Ti2InN MAX phase, at 300 K | r2SCAN | median group velocity v_g of the heat carriers in the direction of maximum thermal conductivity: 2.1 km s⁻¹ | median heat-carrier lifetime in the most thermally conductive direction: 12 ps
AgAuP3 [C2/m], at 300 K | r2SCAN | median group velocity v_g of the heat carriers in the most thermally resistive direction: 1.4 km s⁻¹ | median lifetime of heat-carrying phonons along the direction of lowest thermal conductivity: 5.2 ps
Bi2OS2 [C2/m, no. 12], at 300 K | r2SCAN+rVV10 | median group velocity v_g of the heat carriers in the direction of maximum thermal conductivity: 1.6 km s⁻¹ | median heat-carrier lifetime in the most thermally conductive direction: 6.6 ps
Ag2MgGeS4 [Pmn21, no. 31], at 300 K | r2SCAN | median group velocity v_g of the heat carriers in the most thermally resistive direction: 1.3 km s⁻¹ | median lifetime of heat-carrying phonons along the direction of lowest thermal conductivity: 18 ps
RbZn4P3 [P4/mmm, no. 123], at 300 K | r2SCAN | median group velocity v_g of the heat carriers in the direction of maximum thermal conductivity: 1.6 km s⁻¹ | median heat-carrier lifetime in the most thermally conductive direction: 6.0 ps
BaPdO2 [Cmcm, no. 63], at 300 K | r2SCAN | median group velocity v_g of the heat carriers in the direction of maximum thermal conductivity: 2.6 km s⁻¹ | median heat-carrier lifetime in the most thermally conductive direction: 3.9 ps
Sr3BCNCl2 [Pnma], at 300 K | r2SCAN | median group velocity v_g of the heat carriers in the most thermally resistive direction: 1.5 km s⁻¹ | median lifetime of heat-carrying phonons along the direction of lowest thermal conductivity: 3.8 ps
indium antimonate [Cmmm, no. 65], at 600 K | r2SCAN | median group velocity v_g of the heat carriers in the most thermally resistive direction: 2.6 km s⁻¹ | median lifetime of heat-carrying phonons along the direction of lowest thermal conductivity: 5.2 ps
Ca3Al2As4 [Pnnm], at 600 K | r2SCAN | median group velocity v_g of the heat carriers in the most thermally resistive direction: 1.6 km s⁻¹ | median lifetime of heat-carrying phonons along the direction of lowest thermal conductivity: 4.9 ps
ThPo2Br2 [C2/m], at 300 K | r2SCAN+rVV10 | median group velocity v_g of the heat carriers in the most thermally resistive direction: 0.72 km s⁻¹ | median lifetime of heat-carrying phonons along the direction of lowest thermal conductivity: 12 ps
SiTeS [P21/c], at 300 K | r2SCAN+rVV10 | median group velocity v_g of the heat carriers in the direction of maximum thermal conductivity: 1.5 km s⁻¹ | median heat-carrier lifetime in the most thermally conductive direction: 12 ps
PtTe2F [C2/m, no. 12], at 300 K | r2SCAN+rVV10 | median group velocity v_g of the heat carriers in the most thermally resistive direction: 0.77 km s⁻¹ | median lifetime of heat-carrying phonons along the direction of lowest thermal conductivity: 13 ps